We ran TASK on a vacant O site with 2 N occupying 2 adjacent O sites, near the amorphous HfO2/amorphous In2O3 interface (5.4 angstroms inside the HfO2 (amorphous) from interface 1) (remark: one site in one model; one charge is only metastable; a nearby site is lower; a lower state of another sort isn't counted; includes a wider rearrangement of the stack; the same calculation in HSE06 missed its lab check) and found that its (+2/+1) charge transition level above the a-In2O3 VBM is 3.56 eV.